Formula	Space group	System	Method	Remark	Result
Fe3Co5	I4/mmm	-	HISS	doubtful: it includes the strain energy of another functional's geometry	mixing enthalpy (reference states: Fe and Co, both in space group Fm-3m) -976.6 meV per atom
HfCu2In	-	(110) film, about 9 Å thick, with Co for the outermost Cu	DFT-PBEsol	-	WF 4.17 eV